Calculated properties

Au2GeS3 in Cc was studied in evGW0@r²SCAN, where its computed smallest direct gap equals 0.926 eV.

Nb2PtAl3 in Cmmm (+2% biaxial strain in the (001) plane, other dimensions held) was studied in PET-OMAD-S (machine-learned potential) (remark: without LO-TO splitting), where its top optical phonon equals 334 cm-1.

Within r2SCAN, Na$_{2}$NiO$_{2}$ in R$\bar{3}$m (remark: without LO-TO splitting) is found to have a top optical phonon of 452 cm-1.

Within PET-OMat-S (machine-learned potential), Ba$_{2}$SrCaCd in P4/mmm is found to have a lowest optical phonon at the zone centre (negative if imaginary) of 19.22 cm⁻¹.